Relaxed structures from a DFT study of these cases:
- a 2-atom Nb cluster on α-cristobalite SiO2(101) with 4.9 F per nm²
- a single Nb adatom on α-cristobalite SiO2(101) with 4.9 F per nm²
- a 3-atom Nb cluster on α-cristobalite SiO2(101) with 4.9 F per nm²
- a 4-atom Nb cluster on α-cristobalite SiO2(101) with 4.9 F per nm²
- a 5-atom Nb cluster on α-cristobalite SiO2(101) with 4.9 F per nm²
- a 6-atom Nb cluster on α-cristobalite SiO2(101) with 4.9 F per nm²

They can include metastable forms and reference structures, such as a clean host or a free molecule. Learned potentials proposed many of the starting structures, and made any amorphous part.

A slab (F8H8Nb6O56Si32), relaxed in r2SCAN+rVV10 with the first 40 atoms held:
110
Lattice="12.8567 0 0 -2.0524 12.6918 0 0 0 26.7" pbc="T T F"
H 7.08 2.814 2
H 3.353 5.987 2
H -0.375 9.16 2
H 8.755 12.333 2
H 1.73 0.184 2.474
H 10.859 3.357 2.474
H 7.132 6.53 2.474
H 3.405 9.703 2.474
O 5.86 1.102 3.332
O 2.133 4.275 3.332
O 11.262 7.448 3.332
O 7.535 10.621 3.332
Si 6.589 2.542 3.355
Si 2.862 5.715 3.355
Si -0.866 8.888 3.355
Si 8.264 12.061 3.355
Si 2.254 0.294 3.843
O 9.267 0.518 3.774
Si 11.383 3.467 3.843
O 5.539 3.691 3.774
Si 7.656 6.64 3.843
O 1.812 6.864 3.774
Si 3.929 9.813 3.843
O 10.941 10.037 3.774
O 0 2.816 3.898
O 9.129 5.989 3.898
O 5.402 9.162 3.898
O 1.675 12.335 3.898
Si 5.232 0.017 4.345
O 2.383 1.84 4.29
Si 1.505 3.19 4.345
O 11.512 5.013 4.29
Si 10.634 6.363 4.345
O 7.785 8.186 4.29
Si 6.907 9.536 4.345
O 4.058 11.359 4.29
O 7.806 2.578 4.414
O 4.078 5.75 4.414
O 0.351 8.923 4.414
O 9.48 12.096 4.414
Si 5.378 4.893 4.841
Si 1.651 8.065 4.847
Si 10.775 11.24 4.841
Si 9.1 1.714 4.852
O 10.406 2.672 4.863
O 6.68 5.849 4.866
O 2.954 9.018 4.867
O -0.775 12.19 4.867
O 5.246 0.639 5.827
O 1.546 3.81 5.842
O 10.673 7.008 5.829
O 6.965 10.171 5.83
O 8.882 1.122 6.331
O 5.184 4.311 6.333
O 1.468 7.457 6.333
O 10.541 10.654 6.326
Si 4.755 0.405 7.347
O 0.25 2.098 7.324
Si 0.989 3.532 7.33
O 9.356 5.294 7.282
Si 10.114 6.713 7.309
O 5.579 8.567 7.323
Si 6.349 10.002 7.31
O 1.893 11.692 7.416
O 3.708 1.6 7.702
O -0.068 4.684 7.732
O 9.06 7.862 7.739
O 5.414 11.22 7.698
Si 9.486 1.278 7.823
Si 5.798 4.508 7.814
Si 2.038 7.634 7.836
O -0.205 10.151 7.814
Si -1.67 10.805 7.799
O 10.97 0.614 7.851
O 7.256 3.832 7.924
O 3.525 7.011 7.967
O 9.692 2.856 8.174
O 5.949 6.08 8.177
Si 12.465 0.987 8.295
Si 8.786 4.17 8.286
Si 5.046 7.406 8.289
O 2.131 9.178 8.26
Si 1.279 10.537 8.34
O -1.543 12.348 8.253
O 5.972 0.5 8.37
O 2.183 3.577 8.421
O 11.316 6.74 8.385
O 7.571 9.923 8.403
Si 3.536 2.777 8.777
O 4.791 3.785 8.845
Si -0.235 5.888 8.792
O 1.065 6.829 8.837
Si 8.906 9.092 8.753
O 10.211 10.013 8.822
O 8.544 0.594 8.915
Si 5.035 12.146 9.061
F 3.685 10.911 9.509
F 12.471 1.552 9.768
F 8.871 4.739 9.755
F 5.188 7.944 9.783
F 1.101 11.015 9.836
F 3.421 2.16 10.229
F -0.449 5.304 10.232
F 8.623 8.564 10.227
Nb 6.542 10.271 11.031
Nb 6.325 12.68 11.144
Nb 4.233 10.96 11.649
Nb 6.134 0.717 11.671
Nb 6.408 10.814 13.5
Nb 5.025 12.558 13.861

A slab (F8H8Nb6O56Si32, net moment 2 μB), relaxed in r2SCAN+rVV10 with the first 40 atoms held:
110
Lattice="12.8567 0 0 -2.0524 12.6918 0 0 0 26.7" pbc="T T F"
H 7.08 2.814 2
H 3.353 5.987 2
H -0.375 9.16 2
H 8.755 12.333 2
H 1.73 0.184 2.474
H 10.859 3.357 2.474
H 7.132 6.53 2.474
H 3.405 9.703 2.474
O 5.86 1.102 3.332
O 2.133 4.275 3.332
O 11.262 7.448 3.332
O 7.535 10.621 3.332
Si 6.589 2.542 3.355
Si 2.862 5.715 3.355
Si -0.866 8.888 3.355
Si 8.264 12.061 3.355
Si 2.254 0.294 3.843
O 9.267 0.518 3.774
Si 11.383 3.467 3.843
O 5.539 3.691 3.774
Si 7.656 6.64 3.843
O 1.812 6.864 3.774
Si 3.929 9.813 3.843
O 10.941 10.037 3.774
O 0 2.816 3.898
O 9.129 5.989 3.898
O 5.402 9.162 3.898
O 1.675 12.335 3.898
Si 5.232 0.017 4.345
O 2.383 1.84 4.29
Si 1.505 3.19 4.345
O 11.512 5.013 4.29
Si 10.634 6.363 4.345
O 7.785 8.186 4.29
Si 6.907 9.536 4.345
O 4.058 11.359 4.29
O 7.806 2.578 4.414
O 4.078 5.75 4.414
O 0.351 8.923 4.414
O 9.48 12.096 4.414
Si 5.38 4.896 4.838
Si 1.65 8.066 4.84
Si 10.778 11.239 4.842
Si 9.098 1.712 4.854
O 10.405 2.67 4.865
O 6.682 5.851 4.864
O 2.951 9.021 4.868
O -0.774 12.193 4.865
O 5.307 0.638 5.823
O 1.556 3.796 5.85
O 10.681 7 5.83
O 6.862 10.209 5.811
O 8.883 1.12 6.34
O 5.201 4.317 6.331
O 1.451 7.457 6.322
O 10.585 10.645 6.329
Si 4.838 0.43 7.346
O 0.248 2.087 7.325
Si 0.999 3.513 7.337
O 9.454 5.264 7.327
Si 10.166 6.714 7.329
O 5.692 8.543 7.426
Si 6.407 10.002 7.351
O 2.034 11.682 7.448
O 3.711 1.578 7.639
O 10.984 0.589 7.836
Si 9.502 1.245 7.827
Si 5.835 4.503 7.805
O -0.028 4.68 7.758
O 3.589 6.968 7.82
Si 2.11 7.605 7.788
O 9.105 7.833 7.777
O -0.119 10.183 7.793
Si -1.617 10.788 7.799
O 7.298 3.831 7.884
O 5.405 11.148 7.86
O 9.688 2.811 8.235
O 5.989 6.054 8.218
O 2.254 9.159 8.204
O 7.765 10.015 8.224
Si 12.476 0.963 8.293
Si 8.817 4.157 8.299
Si 5.071 7.373 8.319
Si 1.376 10.499 8.287
O -1.516 12.336 8.253
O 6.021 0.616 8.401
O 2.193 3.53 8.438
O 11.403 6.771 8.366
Si 3.569 2.754 8.717
O 4.818 3.754 8.811
Si -0.167 5.908 8.796
O 1.156 6.824 8.827
Si 8.96 9.106 8.759
O 10.331 9.952 8.83
O 8.578 0.569 8.952
Si 5.236 12.108 9.226
F 12.474 1.529 9.764
F 8.868 4.699 9.781
F 5.004 7.84 9.822
F 1.295 10.89 9.835
F 3.55 2.055 10.158
F -0.384 5.35 10.245
F 8.651 8.597 10.211
F 6.396 11.11 10.218
Nb 5.701 0.75 10.704
Nb 8.03 1.537 11.115
Nb 3.321 11.174 11.503
Nb 5.625 11.97 12.077
Nb 6.777 1.667 13.279
Nb 3.292 12.65 13.517

A slab (F8H8Nb6O56Si32), relaxed in r2SCAN+rVV10 with the first 40 atoms held:
110
Lattice="12.8567 0 0 -2.0524 12.6918 0 0 0 26.7" pbc="T T F"
H 7.08 2.814 2
H 3.353 5.987 2
H -0.375 9.16 2
H 8.755 12.333 2
H 1.73 0.184 2.474
H 10.859 3.357 2.474
H 7.132 6.53 2.474
H 3.405 9.703 2.474
O 5.86 1.102 3.332
O 2.133 4.275 3.332
O 11.262 7.448 3.332
O 7.535 10.621 3.332
Si 6.589 2.542 3.355
Si 2.862 5.715 3.355
Si -0.866 8.888 3.355
Si 8.264 12.061 3.355
Si 2.254 0.294 3.843
O 9.267 0.518 3.774
Si 11.383 3.467 3.843
O 5.539 3.691 3.774
Si 7.656 6.64 3.843
O 1.812 6.864 3.774
Si 3.929 9.813 3.843
O 10.941 10.037 3.774
O 0 2.816 3.898
O 9.129 5.989 3.898
O 5.402 9.162 3.898
O 1.675 12.335 3.898
Si 5.232 0.017 4.345
O 2.383 1.84 4.29
Si 1.505 3.19 4.345
O 11.512 5.013 4.29
Si 10.634 6.363 4.345
O 7.785 8.186 4.29
Si 6.907 9.536 4.345
O 4.058 11.359 4.29
O 7.806 2.578 4.414
O 4.078 5.75 4.414
O 0.351 8.923 4.414
O 9.48 12.096 4.414
Si 5.369 4.881 4.825
Si 10.78 11.242 4.842
Si 9.103 1.726 4.855
O 10.416 2.667 4.861
O 6.675 5.83 4.851
Si 1.661 8.064 4.853
O 2.945 9.039 4.857
O -0.772 12.195 4.862
O 5.27 0.666 5.83
O 1.522 3.849 5.824
O 6.929 10.169 5.831
O 10.629 6.958 5.851
O 5.138 4.103 6.222
O 10.599 10.688 6.345
O 8.909 1.206 6.374
O 1.579 7.478 6.36
Si 4.646 0.533 7.302
Si 0.906 3.749 7.305
Si 6.313 10.065 7.315
O 0.047 2.39 7.396
Si 10.052 6.896 7.366
O 1.727 11.872 7.361
O 5.389 8.764 7.47
O 3.691 1.793 7.638
Si 5.8 4.58 7.611
O 9.123 5.609 7.573
O 5.712 6.163 7.584
O 9.22 8.26 7.639
O 5.395 11.378 7.587
O -0.015 5.015 7.655
O 7.226 3.895 7.834
Si -1.715 11.012 7.832
Si 9.44 1.546 7.87
Si 2.112 7.792 7.865
O 10.878 0.82 8.066
O 2.187 9.395 8.086
O -0.277 10.317 8.056
O -1.562 12.601 8.082
O 9.586 3.091 8.235
Si 12.413 1.194 8.349
O 3.517 7.133 8.291
Si 1.262 10.677 8.33
O 5.806 0.538 8.434
O 2.118 3.75 8.387
O 11.298 6.966 8.406
O 7.522 10.152 8.398
Si 5.241 7.461 8.485
Si 8.666 4.425 8.642
Si 3.467 2.962 8.707
Si 5.138 12.466 8.728
O 4.74 3.991 8.78
Si -0.236 6.151 8.784
Si 8.877 9.357 8.751
O 8.38 0.842 8.909
O 1.023 7.157 8.886
F 7.04 7.566 8.938
O 10.088 10.412 8.889
F -0.257 1.638 9.849
F 1.452 11.154 9.823
F 9.951 4.957 9.862
F 4.981 11.713 10.13
F 3.388 2.386 10.173
F -0.312 5.495 10.211
F 8.774 8.767 10.24
Nb 3.931 6.941 10.74
Nb 7.181 3.245 10.757
Nb 5.316 4.963 10.77
Nb 6.657 7.367 11.024
Nb 4.976 8.949 11.019
Nb 8.178 5.13 11.15

A slab (F8H8Nb6O56Si32), relaxed in r2SCAN+rVV10 with the first 40 atoms held:
110
Lattice="12.8567 0 0 -2.0524 12.6918 0 0 0 26.7" pbc="T T F"
H 7.08 2.814 2
H 3.353 5.987 2
H -0.375 9.16 2
H 8.755 12.333 2
H 1.73 0.184 2.474
H 10.859 3.357 2.474
H 7.132 6.53 2.474
H 3.405 9.703 2.474
O 5.86 1.102 3.332
O 2.133 4.275 3.332
O 11.262 7.448 3.332
O 7.535 10.621 3.332
Si 6.589 2.542 3.355
Si 2.862 5.715 3.355
Si -0.866 8.888 3.355
Si 8.264 12.061 3.355
Si 2.254 0.294 3.843
O 9.267 0.518 3.774
Si 11.383 3.467 3.843
O 5.539 3.691 3.774
Si 7.656 6.64 3.843
O 1.812 6.864 3.774
Si 3.929 9.813 3.843
O 10.941 10.037 3.774
O 0 2.816 3.898
O 9.129 5.989 3.898
O 5.402 9.162 3.898
O 1.675 12.335 3.898
Si 5.232 0.017 4.345
O 2.383 1.84 4.29
Si 1.505 3.19 4.345
O 11.512 5.013 4.29
Si 10.634 6.363 4.345
O 7.785 8.186 4.29
Si 6.907 9.536 4.345
O 4.058 11.359 4.29
O 7.806 2.578 4.414
O 4.078 5.75 4.414
O 0.351 8.923 4.414
O 9.48 12.096 4.414
Si 5.378 4.893 4.841
Si 1.65 8.065 4.847
Si 10.775 11.24 4.841
Si 9.1 1.714 4.852
O 10.406 2.672 4.863
O 6.68 5.849 4.866
O 2.954 9.018 4.866
O -0.775 12.19 4.867
O 5.244 0.639 5.827
O 1.545 3.809 5.843
O 10.676 7.008 5.828
O 6.967 10.168 5.832
O 8.88 1.121 6.33
O 5.183 4.312 6.333
O 1.467 7.458 6.333
O 10.542 10.653 6.325
Si 4.753 0.405 7.346
O 0.252 2.099 7.332
Si 0.989 3.533 7.332
O 9.358 5.289 7.274
Si 10.113 6.71 7.306
O 5.572 8.561 7.316
Si 6.345 9.995 7.31
O 1.89 11.693 7.415
O 3.705 1.599 7.703
O -0.066 4.687 7.734
O 9.056 7.858 7.731
O 5.409 11.211 7.699
O 10.97 0.613 7.846
Si 9.484 1.275 7.822
Si 5.797 4.507 7.814
Si 2.035 7.637 7.837
O -0.208 10.148 7.818
Si -1.673 10.803 7.799
O 7.256 3.833 7.921
O 3.52 7.007 7.969
O 9.69 2.853 8.176
O 5.946 6.079 8.181
Si 12.463 0.985 8.297
Si 8.787 4.169 8.282
Si 5.042 7.404 8.287
O 2.134 9.181 8.259
Si 1.276 10.537 8.34
O -1.546 12.345 8.255
O 5.973 0.498 8.367
O 2.186 3.581 8.421
O 11.31 6.738 8.387
O 7.56 9.908 8.414
Si 3.536 2.776 8.777
O 4.794 3.781 8.846
Si -0.238 5.89 8.793
O 1.058 6.836 8.838
Si 8.903 9.082 8.754
O 10.204 10.011 8.818
O 8.545 0.587 8.911
Si 5.022 12.134 9.063
F 3.687 10.928 9.515
F 8.873 4.745 9.748
F 12.463 1.545 9.771
F 5.184 7.95 9.779
F 1.103 11.015 9.837
F 3.418 2.16 10.229
F -0.449 5.307 10.234
F 8.635 8.544 10.225
Nb 6.533 10.275 11.016
Nb 6.344 12.684 11.132
Nb 6.172 0.742 11.691
Nb 4.247 10.992 11.675
Nb 6.448 10.826 13.491
Nb 5.1 12.587 13.871

A slab (F8H8Nb6O56Si32, net moment 2 μB), relaxed in r2SCAN+rVV10 with the first 40 atoms held:
110
Lattice="12.8567 0 0 -2.0524 12.6918 0 0 0 26.7" pbc="T T F"
H 7.08 2.814 2
H 3.353 5.987 2
H -0.375 9.16 2
H 8.755 12.333 2
H 1.73 0.184 2.474
H 10.859 3.357 2.474
H 7.132 6.53 2.474
H 3.405 9.703 2.474
O 5.86 1.102 3.332
O 2.133 4.275 3.332
O 11.262 7.448 3.332
O 7.535 10.621 3.332
Si 6.589 2.542 3.355
Si 2.862 5.715 3.355
Si -0.866 8.888 3.355
Si 8.264 12.061 3.355
Si 2.254 0.294 3.843
O 9.267 0.518 3.774
Si 11.383 3.467 3.843
O 5.539 3.691 3.774
Si 7.656 6.64 3.843
O 1.812 6.864 3.774
Si 3.929 9.813 3.843
O 10.941 10.037 3.774
O 0 2.816 3.898
O 9.129 5.989 3.898
O 5.402 9.162 3.898
O 1.675 12.335 3.898
Si 5.232 0.017 4.345
O 2.383 1.84 4.29
Si 1.505 3.19 4.345
O 11.512 5.013 4.29
Si 10.634 6.363 4.345
O 7.785 8.186 4.29
Si 6.907 9.536 4.345
O 4.058 11.359 4.29
O 7.806 2.578 4.414
O 4.078 5.75 4.414
O 0.351 8.923 4.414
O 9.48 12.096 4.414
Si 9.103 1.719 4.847
Si 5.373 4.901 4.816
Si 1.657 8.069 4.836
Si 10.779 11.239 4.847
O 10.406 2.679 4.865
O 6.686 5.839 4.866
O 2.951 9.027 4.865
O -0.776 12.194 4.865
O 5.252 0.696 5.815
O 10.66 7.002 5.829
O 1.614 3.778 5.858
O 6.886 10.053 5.875
O 8.932 1.118 6.333
O 5.081 4.286 6.262
O 1.524 7.457 6.332
O 10.585 10.649 6.336
O 1.9 11.67 7.223
Si 4.705 0.414 7.314
Si 10.169 6.748 7.341
O 0.273 2.179 7.403
Si 1.149 3.541 7.388
O 9.533 5.274 7.433
Si 6.371 9.773 7.394
O 7.356 3.799 7.488
O 5.683 8.337 7.581
Si 5.853 4.385 7.654
Si 9.531 1.245 7.829
O 3.662 1.506 7.844
O 0.178 4.799 7.762
Si 2.176 7.717 7.783
O 9.112 7.87 7.788
Si -1.644 10.811 7.819
O 5.334 10.962 7.761
O 11.026 0.641 7.901
O -0.172 10.146 7.873
O 3.555 6.97 8.126
O 2.286 9.275 8.142
Si 8.744 4.125 8.223
Si 1.337 10.572 8.239
O -1.49 12.368 8.229
O 5.956 0.371 8.338
Si 12.531 1.013 8.334
O 9.642 2.797 8.284
O 5.939 5.854 8.301
O 11.445 6.848 8.329
O 7.648 9.955 8.384
O 2.304 3.519 8.531
O 5.059 3.473 8.715
O 8.558 0.433 8.816
Si -0.123 6.013 8.759
Si 5.163 7.284 8.806
Si 8.933 9.105 8.82
O 10.248 10.036 8.847
Si 5.184 12.198 8.778
O 1.126 7.054 8.884
Si 3.662 2.581 9.138
F 8.44 4.607 9.7
F 1.396 11.124 9.713
F 12.563 1.536 9.823
F -0.385 5.402 10.201
F 4.956 11.663 10.236
F 8.74 8.536 10.271
Nb 2.914 6.508 10.448
Nb 5.094 4.826 10.617
Nb 2.199 4.285 10.872
Nb 5.054 7.537 11.4
Nb 3.849 2.801 11.738
F 5.188 8.943 12.696
Nb 3.953 5.285 12.803
F 4.152 3.446 13.792

A slab (F8H8Nb6O56Si32), relaxed in PBEsol with the first 40 atoms held:
110
Lattice="12.8567 0 0 -2.0524 12.6918 0 0 0 26.7" pbc="T T F"
H 7.08 2.814 2
H 3.353 5.987 2
H -0.375 9.16 2
H 8.755 12.333 2
H 1.73 0.184 2.474
H 10.859 3.357 2.474
H 7.132 6.53 2.474
H 3.405 9.703 2.474
O 5.86 1.102 3.332
O 2.133 4.275 3.332
O 11.262 7.448 3.332
O 7.535 10.621 3.332
Si 6.589 2.542 3.355
Si 2.862 5.715 3.355
Si -0.866 8.888 3.355
Si 8.264 12.061 3.355
Si 2.254 0.294 3.843
O 9.267 0.518 3.774
Si 11.383 3.467 3.843
O 5.539 3.691 3.774
Si 7.656 6.64 3.843
O 1.812 6.864 3.774
Si 3.929 9.813 3.843
O 10.941 10.037 3.774
O 0 2.816 3.898
O 9.129 5.989 3.898
O 5.402 9.162 3.898
O 1.675 12.335 3.898
Si 5.232 0.017 4.345
O 2.383 1.84 4.29
Si 1.505 3.19 4.345
O 11.512 5.013 4.29
Si 10.634 6.363 4.345
O 7.785 8.186 4.29
Si 6.907 9.536 4.345
O 4.058 11.359 4.29
O 7.806 2.578 4.414
O 4.078 5.75 4.414
O 0.351 8.923 4.414
O 9.48 12.096 4.414
Si 5.381 4.888 4.843
Si 9.107 1.725 4.864
O 10.421 2.67 4.877
O 6.682 5.847 4.873
Si 1.66 8.063 4.861
O 2.952 9.036 4.878
Si 10.783 11.24 4.851
O -0.767 12.198 4.88
O 5.271 0.661 5.84
O 1.531 3.832 5.839
O 10.594 6.939 5.871
O 6.921 10.128 5.861
O 5.206 4.177 6.285
O 10.6 10.661 6.349
O 8.923 1.194 6.388
O 1.533 7.467 6.366
Si 4.681 0.491 7.329
Si 0.882 3.673 7.309
O 0.03 2.302 7.35
Si 10.037 6.831 7.4
Si 6.366 10.019 7.383
O 1.82 11.79 7.401
O 9.116 5.518 7.592
O 5.446 8.714 7.584
O 3.677 1.723 7.674
Si 5.849 4.567 7.725
O -0.059 4.931 7.664
O 9.15 8.147 7.75
O 5.448 11.345 7.659
O 5.957 6.157 7.817
Si -1.668 10.953 7.834
Si 9.496 1.511 7.88
Si 2.142 7.708 7.862
O 7.228 3.733 7.986
O -0.22 10.244 8.006
O 10.901 0.711 8.077
O -1.501 12.543 8.115
O 9.734 3.063 8.225
O 3.558 6.984 8.152
O 2.245 9.305 8.158
O 5.855 0.548 8.45
Si 12.437 1.12 8.356
O 2.058 3.656 8.433
O 11.318 6.924 8.412
O 7.593 10.133 8.448
Si 1.309 10.597 8.361
Si 5.229 7.423 8.615
Si 3.441 2.907 8.732
Si 8.764 4.336 8.707
O 4.666 3.992 8.776
Si -0.228 6.078 8.798
Si 5.181 12.457 8.781
O 8.408 0.875 8.942
O 1.082 7.034 8.91
Si 8.922 9.302 8.853
O 10.173 10.33 8.911
F 6.83 7.742 9.472
F -0.235 1.607 9.851
F 9.866 5.053 9.927
F 1.436 11.07 9.871
F 3.38 2.342 10.22
F -0.33 5.431 10.237
F 5.006 11.787 10.215
Nb 7.164 3.143 10.389
F 8.886 8.777 10.355
Nb 3.751 6.632 10.618
Nb 5.333 4.568 10.927
Nb 4.578 8.568 11.141
Nb 8.013 5.078 11.2
Nb 6.4 6.931 11.462

A slab (F8H8Nb6O56Si32), relaxed in rev-vdW-DF2 with the first 40 atoms held:
110
Lattice="12.8567 0 0 -2.0524 12.6918 0 0 0 26.7" pbc="T T F"
H 7.08 2.814 2
H 3.353 5.987 2
H -0.375 9.16 2
H 8.755 12.333 2
H 1.73 0.184 2.474
H 10.859 3.357 2.474
H 7.132 6.53 2.474
H 3.405 9.703 2.474
O 5.86 1.102 3.332
O 2.133 4.275 3.332
O 11.262 7.448 3.332
O 7.535 10.621 3.332
Si 6.589 2.542 3.355
Si 2.862 5.715 3.355
Si -0.866 8.888 3.355
Si 8.264 12.061 3.355
Si 2.254 0.294 3.843
O 9.267 0.518 3.774
Si 11.383 3.467 3.843
O 5.539 3.691 3.774
Si 7.656 6.64 3.843
O 1.812 6.864 3.774
Si 3.929 9.813 3.843
O 10.941 10.037 3.774
O 0 2.816 3.898
O 9.129 5.989 3.898
O 5.402 9.162 3.898
O 1.675 12.335 3.898
Si 5.232 0.017 4.345
O 2.383 1.84 4.29
Si 1.505 3.19 4.345
O 11.512 5.013 4.29
Si 10.634 6.363 4.345
O 7.785 8.186 4.29
Si 6.907 9.536 4.345
O 4.058 11.359 4.29
O 7.806 2.578 4.414
O 4.078 5.75 4.414
O 0.351 8.923 4.414
O 9.48 12.096 4.414
Si 9.106 1.722 4.869
O 10.423 2.67 4.887
Si 5.378 4.884 4.85
O 6.684 5.844 4.882
Si 1.657 8.061 4.865
O 2.955 9.034 4.888
Si 10.782 11.237 4.857
O -0.765 12.198 4.889
O 5.278 0.678 5.836
O 1.53 3.852 5.835
O 10.596 6.949 5.872
O 6.929 10.139 5.861
O 5.189 4.161 6.29
O 8.917 1.167 6.387
O 1.51 7.451 6.363
O 10.596 10.646 6.353
Si 4.676 0.488 7.321
O 0.061 2.287 7.34
Si 0.886 3.681 7.308
Si 10.032 6.828 7.402
Si 6.364 10.007 7.38
O 1.835 11.768 7.365
O 9.127 5.496 7.583
O 5.466 8.677 7.56
O 3.65 1.704 7.67
Si 5.856 4.523 7.73
O -0.082 4.919 7.679
O 5.412 11.313 7.662
O 9.127 8.135 7.758
Si -1.651 10.928 7.834
Si 9.51 1.472 7.877
O 5.976 6.112 7.853
Si 2.148 7.683 7.851
O 7.245 3.705 7.978
O -0.202 10.208 7.99
O 10.927 0.679 8.051
O 3.563 6.943 8.105
O 2.275 9.283 8.149
O -1.468 12.522 8.114
O 9.75 3.026 8.227
Si 12.462 1.101 8.343
Si 1.331 10.576 8.337
O 5.849 0.549 8.449
O 2.075 3.684 8.427
O 11.315 6.932 8.421
O 7.584 10.135 8.46
Si 5.218 7.395 8.6
Si 3.435 2.891 8.739
Si 8.775 4.306 8.7
O 4.701 3.934 8.81
Si -0.235 6.077 8.812
Si 5.167 12.438 8.784
O 8.425 0.826 8.944
O 1.09 7.02 8.912
Si 8.917 9.298 8.863
O 10.182 10.314 8.915
F 6.831 7.721 9.492
F -0.228 1.6 9.843
F 1.461 11.072 9.846
F 9.905 5.031 9.918
F 3.337 2.304 10.221
F 4.979 11.766 10.223
F -0.325 5.432 10.259
F 8.887 8.776 10.372
Nb 7.229 3.083 10.484
Nb 3.752 6.583 10.655
Nb 5.381 4.504 11.004
Nb 8.072 5.057 11.236
Nb 4.562 8.541 11.151
Nb 6.433 6.902 11.488

A slab (F8H8Nb6O56Si32), relaxed in PBEsol with the first 40 atoms held:
110
Lattice="12.8567 0 0 -2.0524 12.6918 0 0 0 26.7" pbc="T T F"
H 7.08 2.814 2
H 3.353 5.987 2
H -0.375 9.16 2
H 8.755 12.333 2
H 1.73 0.184 2.474
H 10.859 3.357 2.474
H 7.132 6.53 2.474
H 3.405 9.703 2.474
O 5.86 1.102 3.332
O 2.133 4.275 3.332
O 11.262 7.448 3.332
O 7.535 10.621 3.332
Si 6.589 2.542 3.355
Si 2.862 5.715 3.355
Si -0.866 8.888 3.355
Si 8.264 12.061 3.355
Si 2.254 0.294 3.843
O 9.267 0.518 3.774
Si 11.383 3.467 3.843
O 5.539 3.691 3.774
Si 7.656 6.64 3.843
O 1.812 6.864 3.774
Si 3.929 9.813 3.843
O 10.941 10.037 3.774
O 0 2.816 3.898
O 9.129 5.989 3.898
O 5.402 9.162 3.898
O 1.675 12.335 3.898
Si 5.232 0.017 4.345
O 2.383 1.84 4.29
Si 1.505 3.19 4.345
O 11.512 5.013 4.29
Si 10.634 6.363 4.345
O 7.785 8.186 4.29
Si 6.907 9.536 4.345
O 4.058 11.359 4.29
O 7.806 2.578 4.414
O 4.078 5.75 4.414
O 0.351 8.923 4.414
O 9.48 12.096 4.414
Si 9.103 1.713 4.865
O 10.412 2.673 4.88
Si 5.381 4.891 4.853
O 6.687 5.85 4.883
Si 1.653 8.064 4.859
O 2.96 9.02 4.883
Si 10.779 11.24 4.852
O -0.769 12.193 4.884
O 5.249 0.626 5.843
O 10.681 7.002 5.84
O 6.958 10.159 5.849
O 1.544 3.809 5.852
O 10.543 10.655 6.346
O 8.884 1.122 6.353
O 5.182 4.312 6.354
O 1.466 7.464 6.356
O 9.359 5.292 7.316
Si 10.124 6.713 7.329
Si 6.345 9.988 7.341
Si 4.77 0.397 7.377
O 0.266 2.098 7.371
Si 1.001 3.537 7.353
O 5.58 8.546 7.358
O 1.898 11.685 7.459
O 3.716 1.597 7.728
O 9.062 7.869 7.745
O 5.395 11.202 7.739
Si 9.501 1.278 7.849
Si 5.806 4.5 7.84
O -0.064 4.692 7.758
O -0.197 10.126 7.837
Si -1.66 10.803 7.823
O 10.986 0.6 7.868
O 7.265 3.809 7.941
Si 2.045 7.637 7.865
O 3.526 6.983 7.992
O 9.72 2.858 8.211
O 5.97 6.07 8.226
Si 12.477 0.981 8.342
Si 8.792 4.165 8.327
Si 5.046 7.389 8.338
O 2.163 9.181 8.308
O -1.514 12.345 8.293
O 5.988 0.497 8.412
O 2.204 3.604 8.442
O 11.32 6.755 8.419
Si 1.28 10.53 8.39
O 7.567 9.919 8.454
Si 3.545 2.775 8.811
Si -0.23 5.893 8.829
Si 8.916 9.085 8.787
O 4.812 3.776 8.892
O 1.072 6.841 8.884
O 10.219 10.02 8.861
O 8.567 0.591 8.957
Si 5.035 12.127 9.122
F 3.696 10.933 9.646
F 12.465 1.528 9.83
F 8.86 4.724 9.808
F 5.168 7.919 9.843
F 1.08 10.999 9.892
F 3.396 2.168 10.272
F -0.449 5.31 10.279
F 8.655 8.537 10.265
Nb 6.59 10.314 11.006
Nb 8.455 0.006 11.151
Nb 6.259 0.741 11.761
Nb 4.354 11.009 11.764
Nb 6.588 10.871 13.501
Nb 5.274 12.598 13.916
